Calculated properties

At the SevenNet-l3i5 (machine-learned potential) level, CsOsF6 (space group R-3m) (remark: without LO-TO splitting) shows a maximum zone-center phonon frequency (no LO-TO splitting) of 636 1/cm.
According to LDA (VWN), RuNiRh (space group I4mm) has a near-Fermi-level density of states (DOS, window half-width ≈ 0.2 eV) of 1.371 states/eV per atom and a mean Fermi speed of 3.408 10⁵ m/s.
According to r²SCAN, CdHgZn2Se4 (space group Cm) (-1% uniaxial strain along [100]) has a theoretical minimum direct band gap of 0.819 eV.
At the MN15 level, ordered Sc0.5In0.25Al0.25N (space group Pm) (+1.5% biaxial strain parallel to (010), zero out-of-plane strain) shows a theoretical minimum direct band gap of 4.435 eV.
At the HSE06 level, Zr4Nb3 (space group I4/mmm) (remark: without LO-TO splitting) shows a maximum zone-center phonon frequency (no LO-TO splitting) of 175 1/cm.
At the r2SCAN+rVV10 level, Ag2Si (space group R-3m) shows a near-Fermi-level density of states (DOS, window half-width ≈ 0.2 eV) of 0.225 states/eV per atom.
At the HISS level, MoPdSe4 (space group P2_1/c) shows an average volume per atom of 19.8 A^3/atom.
According to r²SCAN, ScPdP (space group F-43m) has an average electron effective mass of 1.00 m_0.
At the LDA level, CdGaSbTe (space group R3m) shows a single-crystal elastic constant C44 of 19.93 GPa, a Poisson's ratio ν_H in the Hill approximation of 0.300, a longitudinal acoustic velocity (polycrystalline average) of 3.674 km/s, a transverse elastic wave velocity in the polycrystal of 1.962 km/s and an elastic Debye temperature θ_D of 209.5 K.
At the r²SCAN level, ScZr2NbO8 (space group I-4) shows a hole eff. mass (directional harmonic avg.) of 1.865 m_0.
At the LDA level, BaAu3In (space group I4mm) shows a near-Fermi-level density of states (DOS, window half-width ≈ 0.2 eV) of 0.401 states/eV per atom.
According to SevenNet-0 (machine-learned potential), Pb3Sn2S3Se2 (space group R3m) (at a pressure of 0.5 GPa) (remark: without LO-TO splitting) has a maximum zone-center phonon frequency (no LO-TO splitting) of 217 1/cm.
At the PET-MAD-S 1.6 (machine-learned potential) level, Na2SrAsF (space group P4/mmm) shows a formation energy per atom of -1.80 eV atom⁻¹.
According to HSEsol, CuZnIn2 (space group P6_3/mmc) (fixed IrZnIn2 cell) (remark: doubtful) has a near-Fermi-level density of states (DOS, window half-width ≈ 0.2 eV) of 0.221 states/eV per atom.
According to PET-MAD-S 1.6 (machine-learned potential), LaIrAs (space group I4_1md) ((100) biaxial strain, ε = -2%) has a lowest zone-centre optic mode frequency (negative when imaginary) of 24.64 1/cm.
At the EAM (force field) level, Ti2CoPb (space group F-43m) shows an average volume per atom of 19.5 A^3/atom.
At the r²SCAN level, In2GaTe3 (space group P-3m1) ((0001) biaxial strain, ε = -1%) shows a lattice strain Δd/d_0 of the (0001) planes of 0.930 %.
At the PBEsol level, ordered Cd2PtIn0.5Al0.5 (space group P-6m2) shows a near-Fermi-level density of states (DOS, window half-width ≈ 0.2 eV) of 0.215 states/eV per atom, a Voigt–Reuss–Hill shear modulus of 42.61 GPa, an E_Hill of 113.5 GPa, a single-crystal elastic constant C11 of 181.6 GPa, a single-crystal elastic constant C12 of 109.0 GPa and a single-crystal elastic constant C13 of 63.25 GPa.
At the TASK level, BeZn3O4 (space group I-42m) shows a theoretical minimum direct band gap of 2.966 eV.
At the r²SCAN level, RuSn (space group Pm-3m) shows a lattice parameter a of 3.208 Å, a density of 11.05 g/cm^3 and an average nearest-neighbour interatomic distance of 2.778 Å.
According to SevenNet-0 (machine-learned potential), Pt2Zn2Si (space group P-3m1) has a lowest zone-centre optic mode frequency (negative when imaginary) of 86.46 1/cm.
According to TASK, In2GaAsP2 (space group Imm2) has a theoretical energy band gap of 1.60 eV.
At the DSH level, NaCdPTe4 (space group I-4) shows a theoretical minimum direct band gap of 2.261 eV.
At the PBEsol level, ordered Sn0.5Ge1.5C3 (space group I-4m2) shows an average volume per atom of 11.3 A^3/atom.